First-principles data

r²SCAN on HSE06 geometries run on zinc-blende GaAs in F-43m, Cr on Ga's site, charge -1, spin 2, about Cs symmetry, nucleus: As with 3 Ga at 2.41 to 2.44 Å and 1 Cr at 2.48 Å, 2.48 Å from the atom with the most spin (remark: the isotropic part lacks core polarization; in a test radical the isotropic part was over 25% off the all-electron value) finished: isotropic part of the ⁷⁵As hyperfine interaction = -36.6 MHz, ⁷⁵As dipolar hyperfine coupling A_dip (A∥ = A_iso + 2A_dip) = -7.69 MHz
r²SCAN on HSE06 geometries run on wurtzite GaN in P63mc, As on N's site next to Mg on Ga's site, charge 0, spin 1/2, about C3v symmetry, nucleus: As with 3 Ga at 2.28 to 2.29 Å and 1 Mg at 2.52 Å, part of the defect and with the most spin (remark: the isotropic part lacks core polarization; in a test radical the isotropic part was over 25% off the all-electron value) finished: isotropic part of the ⁷⁵As hyperfine interaction = 109 MHz, ⁷⁵As dipolar hyperfine coupling A_dip (A∥ = A_iso + 2A_dip) = 193 MHz
DD-PBE0 on HSE06 geometries run on 4H-SiC in P63mc, As on Si's site next to Cl on C's site, 4H polytype, charge +1, spin 1/2, on the hexagonal site of C and the hexagonal site of Si, about Cs symmetry, nucleus: As with 3 C at 1.91 Å and 3 Si at 2.51 Å, part of the defect, 4.23 Å from the atom with the most spin (remark: rough, as it's sensitive to the k-mesh; the isotropic part lacks core polarization) finished: isotropic part of the ⁷⁵As hyperfine interaction = 9.34 MHz, ⁷⁵As dipolar hyperfine coupling A_dip (A∥ = A_iso + 2A_dip) = 0.15 MHz